DFT results

Compound, Symmetry, Case, Functional, Result
Zn7Se3Te4, R3m, -, PET-MAD-S 1.6 (machine-learned potential), lowest optical phonon at the zone centre (negative if imaginary) 26.17 cm⁻¹
orthorhombic Ti2IrCu5, No. 21, -, DFT-PBEsol, lowest optical phonon at the zone centre (negative if imaginary) 76.88 cm⁻¹; electron-phonon coupling constant λ 0.165; electrons' mean free path at 300 K 7.327 nm
trigonal WMo3N4, No. 156, -, PET-OMat-S (machine-learned potential), lowest optical phonon at the zone centre (negative if imaginary) 48.69 cm⁻¹
orthorhombic Cs2GeP2, No. 72, "-3.6% equibiaxial strain in (100), other strain components zero", PET-MAD-S 1.6 (machine-learned potential), lowest optical phonon at the zone centre (negative if imaginary) 48.44 cm⁻¹
La2CF2, P-3m1, -, PET-MAD-S 1.6 (machine-learned potential), lowest optical phonon at the zone centre (negative if imaginary) 87.52 cm⁻¹; mean lattice thermal conductivity at 300 K 2.233 W/(m K); lattice thermal conductivity across the c axis at 300 K 2.294 W/(m K); lattice thermal conductivity along the c axis at 300 K 2.110 W/(m K); mean lattice thermal conductivity at 300 K with a single isotope of each element 2.233 W/(m K)
tetragonal BaRuIrAs2, No. 119, -, PET-OMAD-S (machine-learned potential), lowest optical phonon at the zone centre (negative if imaginary) 75.52 cm⁻¹
Cu3PSe4, P-43m, +1% biaxial strain in the (001) plane, HSE03, lowest optical phonon at the zone centre (negative if imaginary) 48.59 cm⁻¹
cubic TiNbTa4, No. 216, -, MACE-MPA-0 (machine-learned potential), lowest optical phonon at the zone centre (negative if imaginary) 52.39 cm⁻¹